First-principles data

* Ca5O4Se (C2/m, monoclinic): SevenNet-l3i5 (machine-learned potential) shear modulus (Hill average) 39.78 GPa, Young's modulus (Hill average) 96.76 GPa, Poisson's ratio (Hill average) 0.216, longitudinal speed of sound in a polycrystal 5.776 km/s, transverse speed of sound in a polycrystal 3.476 km/s, elastic Debye temperature 442.4 K
* NiAg6Al (P4/mmm, tetragonal): EAM (force field) shear modulus (Hill average) 35.56 GPa, Young's modulus (Hill average) 96.12 GPa, elastic constant C11 134.5 GPa, elastic constant C12 95.14 GPa, elastic constant C13 93.90 GPa, elastic constant C33 135.8 GPa
* Co3GaGe2 (P6/mmm): MACE-MPA-0 (machine-learned potential) shear modulus (Hill average) 84.75 GPa, Young's modulus (Hill average) 215.6 GPa, elastic constant C11 269.2 GPa, elastic constant C12 108.7 GPa, elastic constant C13 84.33 GPa, elastic constant C33 324.4 GPa
* NiZn7 (Fm-3m, cubic): SevenNet-0 (machine-learned potential) shear modulus (Hill average) 9.29 GPa, Young's modulus (Hill average) 27.03 GPa, elastic constant C11 117.5 GPa, elastic constant C12 90.65 GPa, elastic constant C44 7.22 GPa, Poisson's ratio (Hill average) 0.455
* Pd7Hg (Fm-3m, cubic): GGA-PBEsol shear modulus (Hill average) 53.50 GPa, Young's modulus (Hill average) 146.6 GPa, elastic constant C11 231.2 GPa, elastic constant C12 167.4 GPa, elastic constant C44 75.63 GPa, Poisson's ratio (Hill average) 0.370
* Ti6IrCu (Pm-3, cubic): SevenNet-l3i5 (machine-learned potential) shear modulus (Hill average) 40.74 GPa, Young's modulus (Hill average) 111.1 GPa, elastic constant C11 201.0 GPa, elastic constant C12 103.7 GPa, elastic constant C44 36.18 GPa, Poisson's ratio (Hill average) 0.364
* ordered Ta0.5Nb2.5W2Co (I4mm, tetragonal): PET-OMat-S (machine-learned potential) shear modulus (Hill average) 64.07 GPa, Young's modulus (Hill average) 174.8 GPa, elastic constant C11 303.4 GPa, elastic constant C12 187.1 GPa, elastic constant C13 151.5 GPa, elastic constant C33 341.2 GPa
* TaCo5Zn4 (P4/mmm, tetragonal): GGA-PBEsol (remark: doubtful: the cell is unstable against strain in DFT) shear modulus (Hill average) 72.07 GPa, Young's modulus (Hill average) 191.7 GPa, elastic constant C11 230.2 GPa, elastic constant C12 185.6 GPa, elastic constant C13 148.7 GPa, elastic constant C33 267.9 GPa
* Cu2CdTiSeS3 (P1, triclinic): SevenNet-l3i5 (machine-learned potential) shear modulus (Hill average) 15.44 GPa, Young's modulus (Hill average) 42.56 GPa, Poisson's ratio (Hill average) 0.378, longitudinal speed of sound in a polycrystal 4.201 km/s, transverse speed of sound in a polycrystal 1.859 km/s, elastic Debye temperature 224.7 K
* La3Cu4Si4 (I-43m, cubic): SevenNet-l3i5 (machine-learned potential) shear modulus (Hill average) 23.98 GPa, Young's modulus (Hill average) 65.26 GPa, elastic constant C11 131.3 GPa, elastic constant C12 51.31 GPa, elastic constant C44 16.81 GPa, Poisson's ratio (Hill average) 0.360
* Ag2SiSe3 (P21/c, monoclinic): MACE-MPA-0 (machine-learned potential) shear modulus (Hill average) 12.15 GPa, Young's modulus (Hill average) 32.16 GPa, Poisson's ratio (Hill average) 0.323, longitudinal speed of sound in a polycrystal 2.962 km/s, transverse speed of sound in a polycrystal 1.515 km/s, elastic Debye temperature 172.5 K
* NpN (P63/mmc): r²SCAN (remark: doubtful) shear modulus (Hill average) 42.83 GPa, Young's modulus (Hill average) 116.1 GPa, energy relative to the rocksalt structure 304.1 meV/atom, Poisson's ratio (Hill average) 0.356, longitudinal speed of sound in a polycrystal 3.797 km/s, transverse speed of sound in a polycrystal 1.797 km/s